Q: What does r²SCAN give for Cd1 Cu4 S4 Se4 Si2 Zn1 (space group P1) (+1% uniaxial strain along [010])?
A: The directional harmonic mean hole mass ⟨1/m_h*⟩⁻¹ is 0.482 m₀, the strain energy per atom is 0.480 meV per atom and the axial stress under uniaxial loading (tensile positive) is 0.852 GPa.

Q: What does TM give for N1 O2 Sc1 Zr1 (space group I2₁2₁2₁)?
A: The directional harmonic mean hole mass ⟨1/m_h*⟩⁻¹ is 1.004 m₀.

Task: estimate the GGA-PBEsol result for ordered AlAs₀.₃₇₅Sb₀.₆₂₅ (space group R3m).
Answer: directional harmonic mean hole mass ⟨1/m_h*⟩⁻¹ 0.239 m₀

Task: estimate the r²SCAN+rVV10 result for ZnSnSSe (space group P63mc) (+0.5% biaxial strain in the (0001) plane).
Answer: directional harmonic mean hole mass ⟨1/m_h*⟩⁻¹ 0.582 m₀, strain energy per atom 0.339 meV per atom and direction-averaged in-plane stress σ_ip (positive for tension) 0.484 GPa

Q: What does r²SCAN+D4 give for C₄H₉NO₃ (space group P2₁2₁2₁) (remark: doubtful)?
A: The directional harmonic mean hole mass ⟨1/m_h*⟩⁻¹ is 2.305 m₀.

Q: What does r²SCAN give for powellite (CaMoO₄) (remark: doubtful)?
A: The directional harmonic mean hole mass ⟨1/m_h*⟩⁻¹ is 2.156 m₀.

Q: What does rev-vdW-DF2 give for cinnabar HgTe?
A: The directional harmonic mean hole mass ⟨1/m_h*⟩⁻¹ is 0.769 m₀.
When HgTe (F-43m) is measured, the hole mass is 0.5 m_e.

Q: What does GGA-PBEsol give for La1 O6 Sc3 (space group R3̄) (remark: doubtful)?
A: The directional harmonic mean hole mass ⟨1/m_h*⟩⁻¹ is 2.095 m₀.

Q: What does PBEsol+D3(BJ) give for Ca2CdO3 (space group P-3m1) (on the lattice of Ca2MgO3)?
A: The directional harmonic mean hole mass ⟨1/m_h*⟩⁻¹ is 0.736 m₀.

Task: estimate the r²SCAN result for CdZn5Se4Te2 (space group P31m) (+0.8% biaxial strain in the (0001) plane).
Answer: directional harmonic mean hole mass ⟨1/m_h*⟩⁻¹ 0.297 m₀, strain energy per atom 1.070 meV per atom and direction-averaged in-plane stress σ_ip (positive for tension) 0.925 GPa

Task: estimate the rVV10 result for C6H4F4Br2N2 (space group P-1) (remark: doubtful).
Answer: directional harmonic mean hole mass ⟨1/m_h*⟩⁻¹ 1.652 m₀

Q: What does AK13 give for BaCaCd4As4 (space group Cmmm)?
A: The directional harmonic mean hole mass ⟨1/m_h*⟩⁻¹ is 0.158 m₀ and the median energy of optical transitions is 3.363 eV.

Task: estimate the HSE06+D3(BJ) result for Hf1 S4 Sn1 (space group P3̄m1) (on the lattice of HfTiS4) (remark: doubtful).
Answer: directional harmonic mean hole mass ⟨1/m_h*⟩⁻¹ 1.836 m₀

Task: estimate the r²SCAN+rVV10 result for Mg5BeNiS8 (space group Immm).
Answer: directional harmonic mean hole mass ⟨1/m_h*⟩⁻¹ 0.752 m₀

Task: estimate the optB88-vdW result for S1 Sn1 (space group P2₁/m) (+2% biaxial strain in the (001) plane).
Answer: directional harmonic mean hole mass ⟨1/m_h*⟩⁻¹ 0.195 m₀
In experiments on unstrained S1 Sn1 (orthorhombic, Pnma), the hole mass is 0.95 m_e (density-of-states).

Task: estimate the LDA result for open-framework Si (Si24) (space group Cmcm) (+1.6% uniaxial strain along [001]).
Answer: directional harmonic mean hole mass ⟨1/m_h*⟩⁻¹ 0.292 m₀
In the lab, unstrained Si (Fd-3m) shows a hole mass of 0.56 m_e (averaged mass).